Calculated properties

Compound, Symmetry, Functional, Refractive index at 589 nm for light polarized along b, 589 nm refractive index for polarization 29° off the c-axis, Real part of the refractive index at 589 nm with the electric field 30° off the a axis
Ca₂Si₅N₈, No. 4, r2SCAN shifted to the HSE06 gap, 2.04, 2.05, 2.05